First-principles data

formula & space group & theory & result \\
\hline
Ag2PbPdBr8 & P2/m & r2SCAN+rVV10 & 4d-projected electron count per Ag site in the occupied bands 9.8; Ag 4d-band center vs. E_F (occupied states) -2.98 eV; 6s-projected electron count per Pb site in the occupied bands 2.0; Pb 6s-band center vs. E_F (occupied states) -6.82 eV; 6p-projected electron count per Pb site in the occupied bands 1.4; 4d-projected electron count per Pd site in the occupied bands 8.6 \\
La6ReCl10 & P1 & r2SCAN+rVV10 & rhenium electric field gradient (V_zz) -73.5 ×10²¹ V/m²; rhenium electric field gradient (EFG) asymmetry parameter 0.75; modulus of the rhenium nuclear quadrupole coupling e²Qq/h 3448 MHz; Re NQR frequency ν_NQR (highest line) 950 MHz \\
Fe2RhPd & P4/mmm & r2SCAN & L* 82; a* (CIELAB colour) -2; colour coordinate b* -1; chroma C* 2 \\
NaSi3As3 & Pbam & r2SCAN & mean Bader atomic volume of sodium 11.3 Å³; mean Bader atomic volume of silicon 15.6 Å³; mean Bader atomic volume of arsenic 35.7 Å³ \\
CsPb2TiCl8 & P-1 & r2SCAN+U+rVV10 & Ti spin moment magnitude (with SOC) 0.83 μB; total spin magnetization with SOC 1.00 μB per formula unit \\
NaCuUS3 & Cmcm & r2SCAN & spin splitting between the valence band edges 0.80 eV; E_CBM(opposite spin) − E_CBM 0.99 eV \\
KCoVSe3 & P2_1/m & r2SCAN & shortest Co–Se distance 2.31 Å; shortest V–Se distance 2.53 Å; shortest K–Se distance 3.23 Å \\
KMg3AlSi3O10(OH)2 & P1 & HSE06 & calculated smallest valence-to-conduction band separation at the same k-point 6.13 eV; calculated E_gap with SO coupling 6.12 eV \\
niobium(IV) oxide & Pbca & HSE06 & largest sphere-integrated Nb moment magnitude 0.46 μB \\
Mg2ZrN2 & P-3m1 & r2SCAN+rVV10 & Im ε_inter at ħω = 3 eV 3.5; Im ε_inter at ħω = 5 eV 4.8 \\
Ca2PdZn4Si3 & P-4m2 & HSE06 & calculated band gap 0.00 eV \\
Y3CuGa3Sn2 & P-62m & r2SCAN & incompressibility 73 GPa \\
C6H4CuN4O2 & P2_1/c & r2SCAN+rVV10 & separation of the two highest valence bands in the VBM spin channel 0.12 eV \\
NiInSn3 & C2/m & r2SCAN & L* 88; a* (CIELAB colour) 0.00; colour coordinate b* 1; chroma C* 1 \\
MgSiO3 & Pbcn & r2SCAN shifted to the HSE06 gap & E_onset (direct absorption, α = 1/μm) 7.16 eV; calculated offset of the absorption onset above the band gap 0.52 eV; E_onset (direct absorption, α = 10/μm) 8.21 eV; coefficient of direct absorption for 589 nm light 0.00 per μm; theoretical maximum power conversion efficiency of a 0.5 μm thick solar cell from direct absorption 0.0 % \\
MgGaCrS4 & Imma & r2SCAN & c-axis electron effective mass 0.38 m₀; effective mass of electrons along the crystallographic b axis 0.45 m₀; electron mass parallel to the a-axis 0.52 m₀ \\
CrF4 & C2/c & r2SCAN+U+rVV10 & mean Bader atomic volume of chromium 6.5 Å³; mean Bader atomic volume of fluorine 13.0 Å³ \\
Ca2NiPtSn4 & Amm2 & r2SCAN & DOS at E_F 0.32 per eV per atom \\
MgAu2Sb & P4/mmm & r2SCAN & avg. Bader charge (Mg) 1.65 e; avg. Bader charge (Au) -0.82 e; avg. Bader charge (Sb) -0.01 e \\
Mn3Al & Fm-3m & r2SCAN & avg. Bader charge (Mn) -0.06 e; avg. Bader charge (Al) 0.19 e \\
Mg14AlBi & Amm2 & r2SCAN & stiffness matrix element C44 19.4 GPa; stiffness matrix element C55 16.5 GPa; stiffness matrix element C66 14.8 GPa \\
RhPt2 & Immm & r2SCAN & Im ε_inter at ħω = 3 eV 14; Im ε_inter at ħω = 5 eV 4.5 \\
NaBiVCl6 & P-31c & r2SCAN+U+rVV10 & basal-plane hole effective mass 11 m₀; hole mass parallel to the c-axis 15 m₀ \\
disodium calcium diphosphate & P-1 & r2SCAN + spin-orbit coupling & E_g (r2SCAN+SOC) 5.81 eV \\
LiBa3OsO6 & R-3c & r2SCAN & energy above the convex hull 0.0 meV per atom; cohesive energy 5.38 eV/atom; volumetric mass density 6.81 g cm⁻³; spin-orbit-corrected formation energy per atom -2.393 eV/atom \\
Freon 12 & Fdd2 & HSE06 & calculated band gap 7.27 eV \\
BaCaZn2In2 & P-3m1 & r2SCAN & avg. Bader charge (Ba) 1.24 e; avg. Bader charge (Ca) 1.33 e; avg. Bader charge (Zn) -0.55 e; avg. Bader charge (In) -0.74 e \\
Y2ZnIn & P4/mmm & r2SCAN & Im ε_inter at ħω = 3 eV 15; Im ε_inter at ħω = 5 eV 4.9 \\
MgGe2Se3 & Immm & r2SCAN & m_h* (∥ b) 0.071 m₀; hole mass parallel to the c-axis 0.38 m₀; hole mass along the a-axis 0.53 m₀ \\
Ag6MnSe4 & I-42m & r2SCAN & 4d-projected electron count per Ag site in the occupied bands 9.9; Ag 4d-band center vs. E_F (occupied states) -3.84 eV; 3d-projected electron count per Mn site in the occupied bands 5.4; Mn 3d-band center vs. E_F (occupied states) -2.90 eV; 4p-projected electron count per Se site in the occupied bands 4.9; Se 4p-band center vs. E_F (occupied states) -2.93 eV \\
Zr2TiAu & Ama2 & r2SCAN & titanium electric field gradient (V_zz) 1.28 ×10²¹ V/m²; titanium electric field gradient (EFG) asymmetry parameter 0.44; modulus of the titanium nuclear quadrupole coupling e²Qq/h 7.64 MHz; Ti NQR frequency ν_NQR (highest line) 1.60 MHz \\
Sc2Zr3In3 & Pmmm & r2SCAN & avg. Bader charge (Sc) 1.27 e; avg. Bader charge (Zr) 0.40 e; avg. Bader charge (In) -1.24 e \\